DFT results

| formula | case | functional | remark | thermochemical threshold energy at 0 K [eV] |
|---|---|---|---|---|
| gas-phase electron-impact dissociative ionization e + TiF(OH) → TiF⁺ + OH + 2e | - | ωB97M-V//ωB97X-D3(BJ) | not checked against measurements; unsure, as CCSD(T) disagrees | 12.02 |
| gas-phase electron-impact dissociative ionization e + TaO(OH) → TaO⁺ + OH + 2e | - | PBE0-D3(BJ)//ωB97X-D3(BJ) | not checked against measurements | 12.84 |
| gas-phase dissociative electron attachment e⁻ + GaBr3(PMe3) → GaBr2(PMe3) + Br⁻ | - | PBE0-D3(BJ)//ωB97X-D3(BJ) | not checked against measurements | 0.57 |
| CO⁺ + Mo(CO)(NO) + 2e⁻ fragmentation channel of gas-phase Mo(CO)2(NO) under electron impact | - | r2SCAN-D4//ωB97X-D3(BJ) | not checked against measurements; a ground state's spin is unsure | 15.76 |
| the gas-phase dissociative electron attachment e⁻ + AsMe2 → AsMe + CH3⁻ | - | ωB97M-V//ωB97X-D3(BJ) | not checked against measurements | 2.51 |
| gas-phase dissociative electron attachment e⁻ + SeH(iPr) → SeH + iPr⁻ | - | ωB97M-V//ωB97X-D3(BJ) | not checked against measurements | 2.81 |
| the gas-phase dissociative ionization e⁻ + SiHFBr → SiHF + Br⁺ + 2 e⁻ | - | B2GP-PLYP-D3(BJ)//ωB97X-D3(BJ) | not checked against measurements | 14.38 |
| gas-phase ion-pair formation e⁻ + Mg(NH2)(NEtMe) → Mg(NEtMe)⁺ (rearranged) + NH2⁻ + e⁻ | - | PBE0-D3(BJ)//ωB97X-D3(BJ) | not checked against measurements | 9.55 |
| gas-phase dissociative electron attachment e⁻ + SiMe3(NHSiMe3) → SiMe3 + NHSiMe3⁻ | - | ωB97M-V//ωB97X-D3(BJ) | not checked against measurements | 3.25 |
| gas-phase dissociative ionization e⁻ + GaMeCl2 → GaMeCl + Cl⁺ + 2 e⁻ | - | B2GP-PLYP-D3(BJ)//ωB97X-D3(BJ) | not checked against measurements | 17.25 |
| dissociative electron attachment to gas-phase C2F3Cl yielding F⁻ and CF2CCl | parent molecule: chlorotrifluoroethylene | ωB97M-V//ωB97X-D3(BJ) | not checked against measurements | 1.78 |
| dissociative electron attachment to gas-phase TeI3 yielding TeI2⁻ + I | - | ωB97M-V//ωB97X-D3(BJ) | not checked against measurements | -2.23 |
| the gas-phase ion-pair formation e⁻ + GeMe2(vinyl) → GeMe2⁺ + C2H3⁻ + e⁻ | - | ωB97M-V//ωB97X-D3(BJ) | not checked against measurements | 9.53 |
| gas-phase dissociative ionization e⁻ + nBuOH → nBu⁺ (rearranged) + OH + 2 e⁻ | parent molecule: 1-butanol | ωB97M-V//ωB97X-D3(BJ) | - | 10.92 |
| gas-phase dissociative ionization e⁻ + Hf(NMe2)2 → Hf(NMe2) + NMe2⁺ + 2 e⁻ | - | CCSD(T)//ωB97X-D3(BJ) | not checked against measurements; a ground state's spin is unsure; the ion is taken intact, though it has a lower isomer | 13.01 |
| gas-phase dissociative electron attachment e⁻ + SiMe2(NMe2) → SiMe2⁻ + NMe2 | - | PBE0-D3(BJ)//ωB97X-D3(BJ) | not checked against measurements | 2.42 |